Simulation summary

At the transition-state theory on r2SCAN+rVV10 level, the reaction Hf(NMe2)4 → C8H23HfN4* + H* (by C-H scission; Hf(NMe2)4 = tetrakis(dimethylamido)hafnium) at a full inhibitor layer of N,N-dimethylaniline (bound by PhNMe2 → C8H10N* + ½ H2; 2.0 per nm²), less one molecule per cell, on bare W(110) (1.48 nm² cell, gas at 10 Pa) (remark: not checked against measurements; with estimated vibrations) shows a Arrhenius activation energy of the reaction from the adsorbed state (250 °C) of 0.41 eV, a log10 of the prefactor of the reaction from the adsorbed state in s⁻¹ (250 °C) of 13.1, a log10 of the rate constant of the reaction from the adsorbed state in s⁻¹ (250 °C) of 9.2, a log10 of the reverse rate constant in s⁻¹ (250 °C) of 1.4 and a log10 of the reaction probability per collision (250 °C) of -1.6.
According to r²SCAN, an O atom (bonded to 3 Ga; 2.41 Å from the defect) at an O vacancy holding one H (charge +1; as H on metal; the missing O was bonded to 3 Ga; nearest metals Ga at 1.8 Å, Ga at 2.2 Å, Ga at 2.3 Å, Ga at 2.8 Å and Ga at 3.4 Å) in amorphous InGaO_x (In/Ga = 1/5) (remark: not checked against measurements; a learned potential made the glass; without the cell's charged background, about 0.2 eV higher per unit of positive charge; with the core hole its sign may differ) has an initial-state O 1s binding-energy shift (relative to its element's mean in the defect-free film) of 0.16 eV and an initial-state O 1s binding-energy shift (relative to the same atom without the defect) of 0.42 eV.
At the a mean-field microkinetic model on RPBE//rev-vdW-DF2 (worse than guessing on published processes) level, Rh thermal ALD process [RhCl(CO)$_2$]2/Si$_2$H$_6$ on Rh(111) (doses: 10 Pa for 2 s then 100 Pa for 10 s, with 5 s purges) (remark: this model missed its lab check; the model has no sink for the precursor's carbon, so any that stays limits growth; some by-products' volatility is assumed; unlimited, CVD-like growth from an endless supply of gas) shows a net Rh growth per cycle (300 °C) of 920 atoms/nm² and a net Rh growth per cycle (400 °C) of 2800 atoms/nm².
At the TASK on r2SCAN geometries level, Si3Ge (P-4m2) with Sb on 4.17% of the Si sites (1.5×10²¹ cm⁻³) (ordered alloy, periodic array of neutral dopants, site beside 2 Si and 2 Ge, at the undoped r2SCAN lattice, site symmetry mm2, no spin-orbit coupling) (remark: not checked against measurements; another form is close in energy, and other methods may prefer it) shows an energy of the conduction valley at 0.33 of the way from Γ to Z relative to the band edge (undoped host) of 0.254 eV and a change on doping in the energy of the conduction valley at 0.33 of the way from Γ to Z relative to the band edge of -0.010 eV.
According to ωB97M(2)//PBE0-D3(BJ), the gas-phase reaction MoCp2H2 → MoCp2 + H2 (remark: not checked against measurements) has a reaction enthalpy at 298 K of 134.4 kJ/mol.
According to rev-vdW-DF2, Cl substituting for one Ni atom at a depth of 4.3 Å in Al-terminated NiAl(100) (remark: this method missed its lab check on pure metals; the clean slab may be magnetic) has a substitution energy (Cl taken from gaseous HCl minus ½ H2, Ni returned to ferromagnetic solid Ni) of 3.90 eV.
At the HSE level, an O vacancy with 2 N in place of 2 O beside it near the interface of amorphous Al2O3 on amorphous InGaZnO4 (0.4 Å into the amorphous Al2O3 from interface 2) (remark: one site in one model; includes a wider rearrangement of the stack; an unsure charge correction; a lower structure may be missing; a nearby site is lower; a lower state of another sort isn't counted; not checked against measurements) shows a passivation reaction energy (negative if exothermic) exchanging atoms with N2 molecules and O2 molecules (Fermi level at mid-gap of amorphous InGaZnO4) of 5.56 eV.
According to harmonic transition-state theory on RPBE//rev-vdW-DF2, MoO$_2$Br$_2$* → MoO$_2$Br* + Br* on Mo(110) already carrying 10.7 × 10¹⁴ NH/cm² (1.12 nm² cell) (remark: the layer rearranges into a higher form than its reference, and a lower one may exist; the barrier may be far too high, as the path may not begin at the reactant's lowest pose; the saddle has no imaginary mode on a rigid slab; may be too fast, as any rise to the separated fragments isn't counted) has a log10 of the forward rate constant in s⁻¹ (200 °C) of -3.3, a log10 of the forward rate constant in s⁻¹ (300 °C) of -0.6 and a log10 of the forward rate constant in s⁻¹ (400 °C) of 1.2.